DFT results

formula; case; method; remark; Rh-O bond length in the transition state (breaking bond) [Å]; Bader charge on the adsorbate in the transition state (net) [e]; ZPE correction to the forward barrier [eV]
the reaction Rh(hfac)(CO)2* → Rh(CO)2* + hfac* on Rh(100); hfac: hexafluoroacetylacetonate; rev-vdW-DF2; "the saddle has no imaginary mode on a rigid slab; the barrier may be too low, as DFT didn't follow the whole path"; 2.82; -1.35; -0.04